rev-vdW-DF2 gives a substitutional W impurity at the Ta site (W_Ta) (14-fold site) in Se1 Ta2 [P4/nmm, No. 129] (1 in 16) a density of states within about 0.4 eV of the Fermi level of 0.612 states/eV per atom.

LDA predicts that D022 NbAl3 has a density of states within about 0.4 eV of the Fermi level of 0.174 states/eV per atom.

GGA-PBEsol predicts that Bi1 S4 Sb3 Sc8 [Fmm2, No. 42] has a density of states within about 0.4 eV of the Fermi level of 0.517 states/eV per atom, a highest zone-centre vibration of the computed cell of 291.2 cm⁻¹ and an energy of mixing from Sc2SbS and Sc2BiS in the Pmmn structure of 2.182 meV/atom.

GGA-PBEsol predicts that the (100) surface of Y3GeC [Cmcm] (5.5 Å film) has a density of states within about 0.4 eV of the Fermi level of 0.797 states/eV per atom.

AM05 predicts that a substitutional Ge impurity at the Si site (Ge_Si) (next to 6 Hf, 2 Pd and 1 Si) in Hf3 Pd4 Si4 [Immm, No. 71] (25% Ge) has a density of states within about 0.4 eV of the Fermi level of 0.333 states/eV per atom.

MS-PBEl predicts that Au2 Ir6 Ta1 Y7 [I4/mmm, No. 139] (middle pair) has a density of states within about 0.4 eV of the Fermi level of 0.579 states/eV per atom.

GGA-PBEsol predicts that Au6 Ce2 Ge6 Sr1 [Fmmm, No. 69] has a density of states within about 0.4 eV of the Fermi level of 1.526 states/eV per atom, a spin polarisation near the Fermi level of 52.29 % and a largest spin moment on one atom of 0.643 μB.

HSE predicts that Ta substituting for Hf in HfIrRhSn [I-4m2] (1 in 8) has a density of states within about 0.4 eV of the Fermi level of 0.299 states/eV per atom.

optB88-vdW predicts that a neutral O vacancy (V_O) (next to 2 Pt and 1 Ru) in O4 Pt1 Ru1 [P2_1/c, No. 14] (24-atom cell) has a density of states within about 0.4 eV of the Fermi level of 0.530 states/eV per atom.

vdW-DF-cx gives Hf2 Se8 Ta1 Ti1 [C2/m, No. 12] a density of states within about 0.4 eV of the Fermi level of 0.371 states/eV per atom.

GGA-PBEsol predicts that a substitutional Mg impurity at the Co site (Mg_Co) in Co1 Ge1 Mn1 [P6_3/mmc, No. 194] (1 in 12) has a density of states within about 0.4 eV of the Fermi level of 0.763 states/eV per atom, a spin polarisation near the Fermi level of -12.12 % and a largest spin moment on one atom of 2.586 μB.

rev-vdW-DF2 gives a substitutional C impurity at the S site (C_S) in 2H-NbS2 (1 in 16) a density of states within about 0.4 eV of the Fermi level of 0.547 states/eV per atom.

HSE predicts that a neutral interstitial O atom (O_i) in Pd1 Ta2 Ti5 [Fmm2, No. 42] (32-atom cell) has a density of states within about 0.4 eV of the Fermi level of 0.809 states/eV per atom.

AM05 predicts that K3 O9 Pb1 Ta2 [P-3m1, No. 164] has a density of states within about 0.4 eV of the Fermi level of 0.448 states/eV per atom.

BEEF-vdW gives MoVSe4 [Pmma] a density of states within about 0.4 eV of the Fermi level of 0.611 states/eV per atom.

HSE predicts that Mo2SiGe3 [Cm] has a density of states within about 0.4 eV of the Fermi level of 0.091 states/eV per atom.